Computed values

IrCu in No. 123
functional: DFT (PBEsol)
ρ × λ (directional average): 4.411 10⁻¹⁶ Ω m²
in-plane ρλ product: 4.023 10⁻¹⁶ Ω m²
product of resistivity and electron mean free path along the c direction: 5.464 10⁻¹⁶ Ω m²
Poisson's ratio (Voigt–Reuss–Hill average): 0.357
longitudinal sound velocity v_l (polycrystalline): 4.742 km s⁻¹
transverse elastic wave velocity in the polycrystal: 2.235 km s⁻¹